DFT results

formula; method; remark; adsorption energy at the step's foot, from the free atom (negative if bound) [eV]
Mg/Hf(0001) (single adatom, B step, triangular microfacet); DFT (PBEsol); the same calculation in r2SCAN+rVV10 missed its lab check on metal adatoms; -2.321
a single Mo adatom at an A step (with a square microfacet) of Al(111); DFT (PBEsol); "the same calculation in r2SCAN+rVV10 missed its lab check on metal adatoms; a lower site may have been missed; the adatom is metastable, as it's lower once it enters or rearranges the surface"; -5.300